With r2SCAN with HSE06 band edges, we obtain for a Re dopant on a Zn site (Re_Zn) in indium gallium zinc oxide (R3m) (best-case growth conditions for incorporation, μ_Re = 0 eV and μ_Zn = -0.82 eV with the elemental standard states as zero) (remark: an unsure finite-size correction; not checked against measurements) an E_f(q = +5, EF = E_VBM) of -6.50 eV, an E_f(q = +4, EF = E_VBM) of -6.33 eV, an E_f(q = +3, EF = E_VBM) of -5.42 eV and a formation energy (EF = Eg/2) of -0.88 eV.
Calculations on a Fe dopant on a Si site (Fe_Si) in beta-silicon carbide (best-case growth conditions for incorporation, μ_Fe = -0.1 eV and μ_Si = -0.59 eV with the elemental standard states as zero) with r2SCAN with HSE06 band edges (remark: not checked against measurements) yield an E_f(q = +2, EF = E_VBM) of 1.83 eV, an E_f(q = +1, EF = E_VBM) of 2.25 eV, an E_f(q = 0, EF = E_VBM) of 3.26 eV, an E_f(q = -1, EF = E_VBM) of 4.80 eV, an E_f(q = -2, EF = E_VBM) of 7.98 eV and a formation energy (EF = Eg/2) of 3.26 eV.
With r2SCAN+rVV10 with HSE06 band edges, we obtain for Cl on S's site in 1T-HfS2 (P-3m1) (in the growth that favours it most, with chemical potentials relative to the elements of -2.28 eV for Cl and -1.85 eV for S) (remark: not checked against measurements) an E_f(q = +1, EF = E_VBM) of -1.38 eV and a formation energy (EF = Eg/2) of -0.45 eV.
Calculations on Ti on Li's site in ferroelectric LiNbO3 (R3c) (in the growth that favours it most, with chemical potentials relative to the elements of -2.9 eV for Ti and -2.02 eV for Li) with r2SCAN with HSE06 band edges (remark: not checked against measurements) yield an E_f(q = +3, EF = E_VBM) of -11.35 eV, an E_f(q = +2, EF = E_VBM) of -7.47 eV, an E_f(q = +1, EF = E_VBM) of -3.15 eV and a formation energy (EF = Eg/2) of -3.81 eV.
Calculations on an I substitutional (I_Te) in trigonal tellurium (best-case growth conditions for incorporation, μ_I = -1.06 eV and μ_Te = 0 eV with the elemental standard states as zero) with r2SCAN+rVV10 with HSE06 band edges (remark: an unsure finite-size correction; not checked against measurements) yield an E_f(q = +1, EF = E_VBM) of 1.09 eV, an E_f(q = -1, EF = E_VBM) of 2.60 eV and a formation energy (EF = Eg/2) of 1.40 eV.
With r2SCAN with HSE06 band edges, we obtain for a Hf dopant on a Zr site (Hf_Zr) in tetragonal zirconium dioxide (best-case growth conditions for incorporation, μ_Hf = -0.74 eV and μ_Zr = -0.49 eV with the elemental standard states as zero) (remark: not checked against measurements) an E_f(q = +2, EF = E_VBM) of -2.35 eV, an E_f(q = +1, EF = E_VBM) of -0.64 eV, an E_f(q = 0, EF = E_VBM) of 0.15 eV and a formation energy (EF = Eg/2) of 0.15 eV.
With r2SCAN with HSE06 band edges, we obtain for a Ti interstitial defect (Tiᵢ) in diamond (carbon) (dopant-favourable growth limit, μ_Ti − μ_Ti(elemental) = -2.09 eV) (remark: a lower state may be missing; not checked against measurements) an E_f(q = -2, EF = E_VBM) of 27.38 eV.
Calculations on an Ag interstitial defect (Agᵢ) in bixbyite indium(III) oxide (dopant-favourable growth limit, μ_Ag − μ_Ag(elemental) = 0 eV) with r2SCAN with HSE06 band edges (remark: a lower state may be missing; not checked against measurements) yield an E_f(q = +2, EF = E_VBM) of 0.01 eV, an E_f(q = +1, EF = E_VBM) of 0.89 eV and a formation energy (EF = Eg/2) of 2.20 eV.
Calculations on a Ta dopant on a Cd site (Ta_Cd) in hexagonal cadmium sulphide (best-case growth conditions for incorporation, μ_Ta = -0.75 eV and μ_Cd = 0 eV with the elemental standard states as zero) with r2SCAN+rVV10 with HSE06 band edges (remark: not checked against measurements) yield an E_f(q = +2, EF = E_VBM) of -0.82 eV, an E_f(q = +1, EF = E_VBM) of 0.64 eV and a formation energy (EF = Eg/2) of 1.40 eV.
Calculations on an As interstitial defect (Asᵢ) in periclase (magnesia) (dopant-favourable growth limit, μ_As − μ_As(elemental) = 0 eV) with r2SCAN with HSE06 band edges (remark: a lower state may be missing; an unsure finite-size correction; not checked against measurements) yield an E_f(q = +4, EF = E_VBM) of 1.48 eV, an E_f(q = +3, EF = E_VBM) of 1.42 eV and a formation energy (EF = Eg/2) of 11.22 eV.
Calculations on a Co interstitial defect (Coᵢ) in ordered In₀.₇₅Al₀.₂₅As (P-43m) (ordered alloy, at the chemical-potential limit that minimizes the defect formation energy, μ_Co = -0.22 eV referenced to the element) with r2SCAN+rVV10 with HSE06 band edges (remark: a lower state may be missing; not checked against measurements) yield an E_f(q = +3, EF = E_VBM) of 1.73 eV, an E_f(q = +2, EF = E_VBM) of 1.09 eV, an E_f(q = +1, EF = E_VBM) of 1.28 eV and a formation energy (EF = Eg/2) of 1.80 eV.
Calculations on a Ta dopant on a Be site (Ta_Be) in wurtzite beryllia (P6₃mc) (best-case growth conditions for incorporation, μ_Ta = 0 eV and μ_Be = -1.59 eV with the elemental standard states as zero) with r2SCAN with HSE06 band edges (remark: not converged with the cell's size; an unsure finite-size correction; not checked against measurements) yield an E_f(q = +3, EF = E_VBM) of -6.27 eV, an E_f(q = +2, EF = E_VBM) of -2.89 eV, an E_f(q = -3, EF = E_VBM) of 32.22 eV, an E_f(q = -4, EF = E_VBM) of 41.63 eV and an E_f(q = -5, EF = E_VBM) of 51.64 eV.